Computed values

LDA run on LiAlSe2 (lithium aluminum selenide) (Fdd2) finished: lowest photon energy hν with α ≥ 10 μm⁻¹ = 3.793 eV, reflectivity at 589 nm = 19.27 %, real refractive index (589 nm) = 2.565, k (589 nm) = 0.000, real refractive index (193 nm) = 2.181, k (193 nm) = 1.971